Calculated properties

When P substituting for Ni at the (110) twin boundary in MnP-type NiSi (2.94 solute atoms per nm²) is calculated with r2SCAN meta-GGA, the shortest P–Ni interatomic distance is 2.28 angstrom, the shortest P–Si interatomic distance is 2.29 angstrom, the P solute Bader net charge is -1.38 e and the change in grain boundary normal expansion with respect to the clean boundary is 0.14 angstrom. We ran r2SCAN meta-GGA on P on the Ni site at the Σ3 (112)[1$\bar{1}$0] symmetric tilt grain boundary of CsCl-type NiAl (solute concentration per unit boundary area: 1.24 nm⁻²) and found that its shortest P–Ni interatomic distance is 2.14 angstrom, its shortest P–Al interatomic distance is 2.37 angstrom, its P solute Bader net charge is -1.74 e and its change in grain boundary normal expansion with respect to the clean boundary is 0.05 angstrom.